We ran HSE06 with a spin-orbit shift on a PbFI/In2Se3-oct heterobilayer and found that its calculated energy gap of In<sub>2</sub>Se<sub>3</sub>-oct is 1.504 eV and its calculated energy gap of PbFI is 2.692 eV.
We ran r2SCAN on Sr<sub>4</sub>NiSb<sub>3</sub>O<sub>12</sub> [Im-3m] and found that its magnetic ordering (Curie) temperature is 85 K, its mean-field critical temperature is 101 K and its Θ<sub>CW</sub> is 101 K.